Calculated properties

According to PBEsol, InScSiGeO7 (space group P1, triclinic) (+2.4% biaxial strain in the (001) plane) has an energy relative to the unstrained cell of 8.803 meV/atom and a mean in-plane stress, positive in tension of 4.704 GPa.
According to HSEsol, TaScO4 (space group P-4m2, tetragonal) has a calculated band gap of 4.0 eV.
According to GFN1-xTB (tight binding), ordered AlP0.5As0.5 (space group P3m1, trigonal) (+0.5% uniaxial strain along [11-20]) has a volume of 22 Å³ per atom.
According to AM05, ordered LiZnP0.5As0.5 (space group R3m, rhombohedral) (+3.6% biaxial strain in the (0001) plane) has an energy relative to the unstrained cell of 17.00 meV/atom and a mean in-plane stress, positive in tension of 4.399 GPa.
According to PET-OMat-S (machine-learned potential), Pb3Ru4Si (space group R3, rhombohedral) has a shear modulus (Hill average) of 30.62 GPa, a Young's modulus (Hill average) of 84.24 GPa, an elastic constant C11 of 174.4 GPa, an elastic constant C12 of 101.1 GPa, an elastic constant C13 of 68.19 GPa and an elastic constant C33 of 193.0 GPa.
According to LAK, NbAlO4 (space group P-4m2, tetragonal) (on the lattice of ScNbO4) has a calculated band gap of 2.1 eV.
At the SevenNet-l3i5 (machine-learned potential) level, MgCd3Zn2O6 (space group Cm) (+1.6% biaxial strain in the (001) plane) shows an energy relative to the unstrained cell of 3.010 meV/atom and a mean in-plane stress, positive in tension of 2.002 GPa.
At the MACE-MPA-0 (machine-learned potential) level, Ta2RuFePb4O12 (space group I4/mmm, tetragonal) (-3% uniaxial strain along [100]) shows an energy relative to the unstrained cell of 6.757 meV/atom and a uniaxial stress, positive in tension of -5.449 GPa.
According to RPBE, VTaF (space group Cm, monoclinic) (+3% biaxial strain in the (001) plane, other dimensions held) has a density of states within about 0.2 eV of the Fermi level of 0.658 states/eV per atom and a mean Fermi velocity of 3.195 10⁵ m/s.
At the r²SCAN level, VCaF5 (space group C2/c, monoclinic) shows a net magnetic moment of 0.0 μB per atom.
At the PBE level, VBiO4 (space group P-4m2, tetragonal) (on the lattice of BiNbO4) shows a net magnetic moment of 0.0 μB per atom.
At the MACE-MPA-0 (machine-learned potential) level, ZrNiF6 (space group Fm-3m, cubic) shows a longitudinal speed of sound in a polycrystal of 6.397 km/s, a transverse speed of sound in a polycrystal of 3.415 km/s and an elastic Debye temperature of 445.6 K.
At the PBEsol level, A7 Sb (remark: doubtful) shows a density of states within about 0.4 eV of the Fermi level of 0.182 states/eV per atom.
According to r²SCAN, a nanosheet of ordered W0.5Mo0.5Se2 (+3% biaxial strain in its plane) has an ionization potential of 5.5 eV.
According to PBE, cubic Co3O4 (+1.5% uniaxial strain along [001]) (remark: doubtful) has an energy relative to the unstrained cell of 0.491 meV/atom and a uniaxial stress, positive in tension of 1.409 GPa.
According to LDA, ordered ZrBr2.5Cl1.5 (space group P1, triclinic) (-2.4% biaxial strain in the (010) plane) has an energy relative to the unstrained cell of 4.573 meV/atom and a mean in-plane stress, positive in tension of -1.162 GPa.